First-principles data

Cu2CdSnO4 in P4mm by PBE+U => average DOS within approximately ±0.2 eV of the Fermi level 0.180 states/eV per atom, degree of spin polarisation around EF -38.31 %
HfZr2O6 in Immm by LDA => average volume per atom 10.5 Å^3/atom
hexagonal HfRhGe in P-62m, hexagonal, +2% (0001) biaxial strain by GGA-PBEsol (remark: doubtful) => strain energy 7.811 meV per atom
hexagonal SnSbF in P-6m2, hexagonal by GGA-PBEsol => average DOS within approximately ±0.2 eV of the Fermi level 0.481 states/eV per atom, mean Fermi speed 6.925 10⁵ m/s
trigonal TiPtSe₂Te₂ in P-3m1, trigonal, pressure: 1 GPa by rev-vdW-DF2 => net spin moment 0.05 μ_B/atom
rhombohedral CsNaF₂ in R-3m, rhombohedral by GGA-PBE => low-frequency dielectric constant 11.4
KCu3VS4 in P-43m by optB86b-vdW => average volume per atom 21.2 Å^3/atom
Si2N2O in Cmc21, +2.4% uniaxial strain along [010] by GGA-PBE => lowest Γ-point phonon frequency excluding acoustic modes (imaginary reported as negative) 166.1 cm^-1, mean electronic dielectric constant ε∞ 3.362, long-wavelength index of refraction (isotropic average) 1.833 [measured: unstrained Si2N2O (sinoite, Cmc21): refractive index = 1.74 (at 589 nm, least principal value)]